First-principles data

Formula, System, Method, Remark, εF − εv [eV], Optical m* for n-type carriers [m_e], Bare plasma energy [eV]
α-Ga₂O₃ (R-3c) containing 1.3×10²¹ cm⁻³ substitutional Zr on Ga sites (3.12% site fraction), "regularly spaced neutral dopants, constrained to the pristine r2SCAN cell, no SO coupling", TASK on r²SCAN geometries, the same calculation in HSE06 missed its lab check, 5.838, 0.500, 1.89